DFT results

At the MEAM (force field) level, L10 NiCu (-1% uniaxial strain along [110]) shows a strain energy per atom of 0.384 meV atom⁻¹ and a uniaxial stress (tension positive) of -1.072 GPa.